Computed values

compound, space group, functional, E_f [eV per atom]
Pt-Cu compound PtCu8, I4/mmm, PET-MAD-S 1.6 (machine-learned potential), -0.1